DFT results

orthorhombic YRu2SiC [Cmcm, no. 63], (0 0 1) slab by DFT (r2SCAN) => work function 3.27 eV
cubic NbOs [Pm-3m, no. 221], (1 1 0) slab by DFT (r2SCAN) => work function 4.30 eV
orthorhombic HfTi2Ge [Cmcm, no. 63], (1 3 1) slab by r²SCAN+rVV10 => work function 4.39 eV
B33 TiNi [Cmcm], (111) surface, no spin by DFT (r2SCAN) => work function 4.17 eV
orthorhombic YSn2 [Cmcm, no. 63], (1 5 1) slab by DFT-PBEsol => work function 3.87 eV
Pd2Te [Pnma], (011) surface by DFT (r2SCAN) => work function 4.61 eV
La2SnTe [R-3m], (10-14) surface by r²SCAN+rVV10 => work function 3.68 eV
orthorhombic Zr6RuO [Pmc2_1, no. 26], (6 1 0) slab by DFT (r2SCAN) => work function 3.65 eV
L10-ordered MnGa, (1 1 0) slab by DFT (r2SCAN) => work function 4.44 eV
orthorhombic Mg5Rh6Ge [Immm, no. 71], (0 0 1) slab by DFT (r2SCAN) => work function 4.19 eV
Ni, (1 1 0) slab, treated as non-magnetic by DFT (r2SCAN) => work function 4.79 eV [experimental value: work function = 5.04 eV (fcc, single crystal, (110) face, photoemission)]
hexagonal Hf3Ti2Ge3 [P6_3/mcm, no. 193], (10-11) slab by DFT (r2SCAN) => work function 3.64 eV
monoclinic V8NH2 [C2/m, no. 12], (0 0 1) slab by DFT (r2SCAN) => work function 4.48 eV
trigonal ScZr2N3 [P-3m1, no. 164], (10-13) slab by DFT (r2SCAN) => work function 2.28 eV
triclinic Hf11N12 [P-1, no. 2], (2 -3 0) slab by DFT (r2SCAN) => work function 2.07 eV
triclinic La5Te7 [P-1, no. 2], (2 -1 1) slab by r²SCAN+rVV10 => work function 3.54 eV
orthorhombic ZrAsSe [Immm, no. 71], (0 1 1) slab by r²SCAN+rVV10 => work function 5.13 eV
Sr3Nb2O7 [I4/mmm], (001) surface by DFT (r2SCAN) => work function 1.85 eV
YPd5Ga2 [I4/mmm], (116) surface by DFT (r2SCAN) => work function 4.49 eV
orthorhombic Y4SbS2 [Cmcm, no. 63], (1 3 0) slab by r²SCAN+rVV10 => work function 3.10 eV
orthorhombic Ni5Al6 [Immm, no. 71], (1 0 0) slab, treated as non-magnetic by DFT (r2SCAN) => work function 4.81 eV
cubic Li [Fm-3m, no. 225], (1 0 0) slab by DFT (r2SCAN) => work function 3.15 eV [experimental value: Li (phase not stated): work function = 2.9 eV (polycrystal, flagged as not well substantiated, field emission)]
Zr4CuSi [P4/mcc], (001) surface by DFT (r2SCAN) => work function 4.13 eV
hexagonal Ta7Ru6B8 [P6/m, no. 175], (10-10) slab by r²SCAN+rVV10 => work function 4.30 eV